When YCo2SiP [I4mm, #107] is calculated with DFT (r2SCAN) (remark: without LO-TO splitting), the top zone-centre optical mode is 395 cm-1. When Hf2TiS6 [P-3m1, #164] (+2% biaxial strain in the (0001) plane) is calculated with DFT (LDA) (remark: without LO-TO splitting), the top zone-centre optical mode is 333 cm-1.